DFT results

Crystal & Space group & Method & Remark & Voigt–Reuss–Hill shear modulus [GPa] & Young's modulus (Voigt–Reuss–Hill average) [GPa] & Poisson's ratio (Hill) & Estimated Vickers hardness (empirical correlation) [GPa] & Longitudinal sound velocity v_l (polycrystalline) [km s⁻¹] & Shear sound speed (polycrystalline) [km s⁻¹] \\
\hline
In6AsP2Sb3 & P31m & r²SCAN & doubtful: the k-mesh, or the interpolation on it, may be too coarse & 22.02 & 57.79 & 0.312 & 3.325 & 3.881 & 2.029 \\